First-principles data

| Compound | Symmetry | Case | Method | Remark | Result |
|---|---|---|---|---|---|
| monoclinic MoCr$_3$B$_4$ | Pm | - | r2SCAN | - | electronic density of states near the Fermi level (within about 0.2 eV) 0.673 states/eV per atom |
| trigonal NbWCo$_{10}$ | P312 | - | optPBE-vdW | - | electronic density of states near the Fermi level (within about 0.4 eV) 1.356 states/eV per atom; spin polarization ratio near the Fermi energy -34.42 %; maximum local spin moment 1.116 μB |
| tetragonal CaAuZn$_3$ | I4mm | - | HSE06 | - | formation energy -0.4 eV per atom |
| tetragonal Mg$_2$GdAg | I4/mmm | - | HSE06 | - | electronic density of states near the Fermi level (within about 0.4 eV) 0.408 states/eV per atom; maximum local spin moment 7.415 μB |
| monoclinic Sr$_3$Zn$_4$Si$_2$ | C2/m | +2.25% biaxial (001) strain at constant perpendicular cell length | r2SCAN | - | computed E$_g$ 0.0 eV |
| monoclinic Ag$_2$HgSiSe$_3$Te | Cm | (010)-plane biaxial strain: +0.75% | HSE12s | - | computed E$_g$ 0.8 eV |
| tetragonal SrCoCdGa$_2$ | P4/mmm | - | r2SCAN | - | formation energy -0.2 eV per atom |
| tetragonal Cu$_2$CoHfSe$_4$ | I-42m | - | r2SCAN | - | magnetization M 0.4 μB/atom |
| rhombohedral In$_2$Ni$_3$As | R-3m | using the Mg$_2$Ni$_3$As cell parameters | LDA | - | electronic density of states near the Fermi level (within about 0.2 eV) 0.488 states/eV per atom |
| Nb$_2$S$_2$SeTe | - | 2D sheet | PBEsol | - | computed E$_g$ 0.0 eV |
| triclinic C$_{11}$H$_{17}$NO$_3$ | P1 | under 2 GPa pressure | rVV10 | - | distance from oxygen to the furthest atom in its first coordination sphere 1.449 angstrom; change in cell volume -10.31 % |
| trigonal NaCaSbCl$_6$ | P312 | - | PET-OMat-S (machine-learned potential) | without LO-TO splitting | highest Γ-point phonon frequency 235 1/cm |
| rhombohedral Ta$_2$PtAl$_3$ | R-3m | - | MACE-MPA-0 (machine-learned potential) | - | modulus of rigidity (Hill average) 100.1 GPa; VRH Young's modulus 258.9 GPa; C11 343.9 GPa; C12 152.1 GPa; C13 130.5 GPa; C33 366.7 GPa |
| orthorhombic ScWFe | Imma | - | r2SCAN | - | electronic density of states near the Fermi level (within about 0.2 eV) 0.589 states/eV per atom; spin polarization ratio near the Fermi energy 1.44 %; maximum local spin moment 1.615 μB |
| tetragonal Ag$_4$NpO$_5$ | I4/m | - | SevenNet-0 (machine-learned potential) | - | bulk modulus B$_0$ 59 GPa |
| Li2HPS4 | P1 | - | r2SCAN | - | m$_e$* 1.18 m_0 |
| Ba4SbTe2I | I4/mmm | - | PET-MAD-S 1.6+D3(BJ) (machine-learned potential) | without LO-TO splitting | highest Γ-point phonon frequency 132 1/cm |
| orthorhombic WCrPt$_2$ | Cmmm | - | SevenNet-l3i5 (machine-learned potential) | not the ground state | formation energy -0.3 eV per atom |
| tetragonal ScAuIn$_5$ | P4/mmm | - | LDA | doubtful: it includes the strain energy of another functional's geometry | formation energy -0.3 eV per atom |
| rhombohedral KSbTe$_2$ | R3m | using the RbSbTe$_2$ cell parameters | PET-OMat-S (machine-learned potential) | - | bulk modulus B$_0$ 20 GPa |
| cubic TlYbBr$_3$ | Pm-3m | using the CsYbBr$_3$ cell parameters | PBEsol | 4f levels left out | computed smallest valence-to-conduction band gap at the same k-point 3.575 eV |
| tetragonal Pb$_5$S$_2$SeTe$_2$ | I4mm | (110)-plane biaxial strain: +1% | PBEsol | - | m$_e$* 0.40 m_0 |
| chalcopyrite MgGeAs$_2$ | - | - | HSE06 | - | m$_e$* 0.10 m_0 |
| trigonal Hf$_2$PtS$_4$Te$_2$ | P3m1 | - | vdW-DF-C09 | - | electronic density of states near the Fermi level (within about 0.2 eV) 0.181 states/eV per atom |